Computed values

1. C28H24N2O4S4 (space group P-1): HSE06+D3(BJ) (remark: doubtful: the cell isn't fully relaxed) calculated direct band gap 2.053 eV